Simulation summary

RuTa2CsTe3 [P2_1/m]
functional: vdW-DF3-opt2
formation energy per atom: -0.54 eV/atom

Hf2InNa2O2N3 [R-3m]
functional: HSE
net magnetic moment μ: 0.00 μ_B/atom